Formula, Space group, Method, Calculated band gap [eV]
V₄PbC₂As, P6̄m2, WC, 0.00